DFT results

compound	symmetry	system	method	result
Hf₃MoN₄	Pmn2₁	under uniaxial strain of +1.6% in the [001] direction	DFT-PBE	density of states within about 0.4 eV of the Fermi level 0.388 states/eV per atom
HfTi₇Si₈	Pm	-	DFT-r2SCAN	density of states within about 0.4 eV of the Fermi level 0.354 states/eV per atom
Fe₂Co₃PtNi₆	Pm	under biaxial strain of -1% in the (010) plane	DFT-PBEsol	density of states within about 0.4 eV of the Fermi level 1.077 states/eV per atom; spin polarisation near the Fermi level -49.83 %; largest spin moment on one atom 2.724 μB; energy relative to the unstrained cell 1.822 meV/atom; mean in-plane stress, positive in tension -2.807 GPa
Ti2GaAl	Pmm2	-1.5% uniaxial strain along [100]	DFT (LDA)	density of states within about 0.4 eV of the Fermi level 0.786 states/eV per atom; energy relative to the unstrained cell 2.302 meV/atom; uniaxial stress, positive in tension -2.975 GPa